{"compound": "geikielite (MgTiO3)", "space_group": "R-3", "method": "r2SCAN (on a learned potential's structures, which DFT didn't relax again where its forces were small, with any size correction from that potential's own relaxations)", "diffusion barrier of interstitial copper along the most favourable path [eV]": 1.654}
{"compound": "magnesite (MgCO3)", "space_group": "R-3c", "method": "r2SCAN+rVV10 (on a learned potential's structures, which DFT didn't relax again where its forces were small, with any size correction from that potential's own relaxations)", "diffusion barrier of interstitial copper along the most favourable path [eV]": 0.741}
{"compound": "Ni3V2O8", "space_group": "Cmce", "method": "r2SCAN (on a learned potential's structures, which DFT didn't relax again where its forces were small, with any size correction from that potential's own relaxations)", "diffusion barrier of interstitial copper along the most favourable path [eV]": 0.712}
{"compound": "HfSiO4", "space_group": "F-43m", "system": "ion: Cu, by: interstitial, directions: 1", "method": "r2SCAN (on a learned potential's structures, which DFT didn't relax again where its forces were small, with any size correction from that potential's own relaxations)", "remark": "here with no correction for the supercell's size", "diffusion barrier of interstitial copper along the most favourable path [eV]": 0.9}